Computed values

According to r2SCAN on HSE06 geometries, the Se_As–O_As complex in cubic GaAs (charge +1, spin 1/2, about Cs symmetry, nucleus: As with 4 Ga at 2.45 to 2.47 Å, 10.24 Å from the atom with the most spin) (remark: this charge is never the stable one) has a Voronoi atomic spin population ρ of 0.005 electrons.
According to r2SCAN meta-GGA, the Hᵢ–N_O complex in tetragonal SnO (0 charge state, slightly distorted from Cs to C1 symmetry) has a bond length r(N–H) in the defect centre of 1.024 angstrom and a net μ_spin of 0 Bohr magnetons.
At the r2SCAN+rVV10//rev-vdW-DF2 level, AlCl3 adsorbed on Al-terminated γ-TiAl(110) precovered with 17.5 Al per nm² (slab area 1.37 × 10⁻¹⁴ cm² per cell) (remark: the same calculation in rev-vdW-DF2 missed its lab check on clean surfaces; the slab's lower magnetic state isn't used) shows an E_ads (negative if bound) of -1.52 eV and an adsorption energy difference from the bare surface (positive if weaker) of 0.60 eV.
At the r2SCAN with HSE06 band edges level, a Rh_Al center in InAl₃P₄ (space group P4̄3m, No. 215) (ordered phase of the alloy, optimal growth conditions for incorporation, chemical potentials of -1.3 eV (Rh) and -1.03 eV (Al) relative to their elemental references) (remark: not checked against measurements) shows a ΔEf(q = +2) with the Fermi energy at the VBM of 1.54 eV, a ΔEf(q = +1) with the Fermi energy at the VBM of 1.78 eV, a ΔEf(q = 0) with the Fermi energy at the VBM of 2.60 eV, a ΔEf(q = -1) with the Fermi energy at the VBM of 4.20 eV, a ΔEf(q = -2) with the Fermi energy at the VBM of 6.26 eV and a formation energy with the Fermi level at midgap of 2.60 eV.